First-principles data

With r2SCAN, we obtain for HgBaO₂ [R3̄m] (-0.5% biaxial strain in the (0001) plane) an E_strain of 0.375 meV/atom and an average in-plane normal stress (+ tensile, − compressive) of -0.330 GPa.